Simulation summary

An O atom (bonded to 3 In; 3.10 Å from the defect) at an O vacancy (charge 0; the missing O was bonded to 3 In; nearest metals In at 1.7 Å, In at 2.0 Å, In at 2.6 Å, In at 3.8 Å and In at 3.8 Å) in am-In$_2$O$_3$ was studied in DFT-r2SCAN (remark: not checked against measurements; a learned potential made the glass; it may ionize in a larger cell; with the core hole its sign may differ), where its O 1s BE shift (initial state only) vs. mean O BE of the defect-free film equals 0.39 eV and its initial-state contribution to the O 1s binding energy shift, referenced to the same atom with no defect present equals 0.40 eV.

an isolated pair of neutral H and Ag atoms (lowest electronic state found, the interaction energy over the bare nuclei's repulsion) was studied in scalar-relativistic r2SCAN (remark: not checked against measurements), where its screening function at an interatomic distance of 0.6 Å equals 0.0500, its screening function at an interatomic distance of 0.7 Å equals 0.0320, its screening function at an interatomic distance of 0.8 Å equals 0.0202, its screening function at an interatomic distance of 0.9 Å equals 0.0120, its screening function at an interatomic distance of 1 Å equals 0.00624 and its screening function at an interatomic distance of 1.1 Å equals 0.00211.

Within DFT-r2SCAN, W impurity at the (21$\bar{3}$1) twin boundary of hcp Ru (substituting for Ru 1.6 Å from the boundary plane, one solute atom per 0.93 nm²) (remark: this method missed its lab check) is found to have a segregation energy from substitutional solution in bulk ruthenium (negative when the solute is bound) of -0.07 eV.

Within r2SCAN on r2SCAN+rVV10 geometries, a C atom (in C9H24HfN3; bonded to 2 H, N and C; one of 3 alike) of the adsorbed product of the step N-H* + Hf(NEtMe)4 → N-Hf(NEtMe)3* + HNEtMe on β-Si3N4(0001) with 6.0 NH2 and 6.0 NH per nm² (coverage 0.67 per nm²) (remark: the product may have lower forms) is found to have a Bader charge on C in the ground state of 0.41 e, a Bader charge of C with the core hole (hole charge included) of -0.74 e, an increase in the adsorbate's Bader electron population with the core hole (an overestimate of the charge transfer) of 0.12 and an initial-state C 1s CLS range over like atoms (max − min) of 0.28 eV.

Tetrakis(tert-butoxo)hafnium adsorbed on a full inhibitor layer of pyridine (bound by pyridine → C5H4N* + ½ H2; 4.7 per nm²) on W(110) (clean surface) (1.48 nm² cell) was studied in rev-vdW-DF2//r2SCAN+rVV10 (remark: not checked against measurements), where its energy change on adsorption of the intact molecule (negative if bound) equals -0.79 eV.

Within r2SCAN+rVV10, polar orthorhombic (Pca21) Hf0.5Zr0.5O2 with C on 3.12% of the cation sites (stress-free, one quasi-random Zr16Hf15CO64 cell, uniform polarization reversal with oxygen crossing the cation planes, through Pbcm) (remark: this method missed its lab check; real films switch at far lower fields) is found to have an E$_c$,int from the path's maximum slope, forward direction of 21.5 MV/cm and an E$_c$ (intrinsic, max. path slope, backward) of 32.6 MV/cm.

the platinum (111) surface with adsorbed CN (1.29 nm² cell) was studied in optB88-vdW//rev-vdW-DF2, where its E$_f$/adsorbate (mean) at 0.8 per nm², gas references CH$_4$, NH$_3$ and H$_2$ equals 2.63 eV, its E$_f$/adsorbate (mean) at 3.1 per nm², gas references CH$_4$, NH$_3$ and H$_2$ equals 2.74 eV, its E$_f$/adsorbate (mean) at 4.7 per nm², gas references CH$_4$, NH$_3$ and H$_2$ equals 2.77 eV, its E$_f$/adsorbate (mean) at 6.2 per nm², gas references CH$_4$, NH$_3$ and H$_2$ equals 2.84 eV, its E$_f$/adsorbate (mean) at 7.8 per nm², gas references CH$_4$, NH$_3$ and H$_2$ equals 2.93 eV and its E$_f$/adsorbate (mean) at 9.3 per nm², gas references CH$_4$, NH$_3$ and H$_2$ equals 3.01 eV.

The O atom (of those within 4 Å) whose 1s level changes most at an O vacancy (charge +2) in non-crystalline In–Ga–Zn oxide with [In]:[Ga]:[Zn] = 3:1:1 was studied in r2SCAN with a full core hole (remark: such values missed their lab check; a learned potential made the glass; some sites aren't minima in HSE06; some sites include a lasting rearrangement of the glass), where its mean O K-edge absorption onset over 16 sites (cross-section threshold 0.25 Mb, 1 eV broadening, calibrated to the measured ZnO peak) equals 531.73 eV, its lowest site-resolved O K-edge NEXAFS onset (16 sites, threshold of 0.25 Mb, spectra broadened by 1 eV and calibrated to the experimental peak of ZnO) equals 530.88 eV, its O K-edge XAS leading-edge position at a cross section of 0.25 Mb, maximum over 16 absorbing sites, with 1 eV broadening and energies calibrated to the measured ZnO peak equals 532.68 eV, its 1σ spread in the O K-edge onset energy across 16 sites equals 0.52 eV, its average O K-edge XAS onset for the 3 atoms with 2 In and 1 Ga nearest neighbors (σ$_{abs}$ = 0.25 Mb, 1 eV broadening, calibrated against the measured peak of ZnO) equals 531.52 eV and its 3-site average of the K-shell photoabsorption threshold E$_{th}$ of O in 3-fold In coordination (0.25 Mb crossing, 1 eV smearing, calibrated to the experimental ZnO peak position) equals 531.23 eV.

Within a collision-limit estimate on r2SCAN-D4//PBE0-D3(BJ), the gas-phase reaction Mo(iPr)Cl5 → MoCl5 + iPr (remark: not checked against measurements; at the collision or kT/h limit) is found to have a log₁₀ of the upper-bound high-pressure-limit rate coefficient in s⁻¹ at 200 °C of 13.0 and a log₁₀ of the upper-bound high-pressure-limit rate coefficient in s⁻¹ at 300 °C of 13.1.

Within r2SCAN+rVV10 on rescaled r2SCAN geometries, F trapped at a vacancy of Rh in RhAl in Pm-3m (F next to 2 Al) (remark: not checked against measurements) is found to have a ZPE-uncorrected E$_{bind}$(F_i–vacancy) with attraction taken as positive of 2.83 eV and a F–vacancy binding energy (relative to interstitial F, positive for attraction, with r2SCAN ZPE correction) of 2.86 eV.

Within HSE06 on r2SCAN geometries, a Ga atom (bonded to 4 O at 1.83 to 1.89 Å) (the lower in coupling of 2 such) in amorphous In-Ga-Zn oxide (In:Ga:Zn = 3:1:2) (defect-free, quenched sample 5) (remark: such values missed their lab check; a learned potential made the glass) is found to have a quadrupole interaction constant C_Q of the ⁷¹Ga nucleus of 15.8 MHz.

Within rev-vdW-DF2, solid MgNb2(C2H6O)2(OEt)12 (C2H6O has SMILES CCO) (molecular crystal, space group P-1, 1 formula unit per primitive cell, an ordered model of a disordered crystal) is found to have a dens. of 1.370 g/cm3.